antipolar orthorhombic (Pbca) HfO2 with La on 12.5% of the cation sites and compensating vacancies on 3.12% of the O sites, with the dopants clustered on neighbouring sites, no applied stress or strain, modeled with a Hf₂₈La₄O₆₂ cell | HSE06 on r2SCAN+rVV10 geometries (remark: not checked against measurements; the polar phase is strongly distorted) | highest occupied level relative to that of the polar Pca2_1 phase, aligned at the anions 0.09 eV | E_CBM − E_CBM(polar Pca21 phase), aligned at the anions -0.17 eV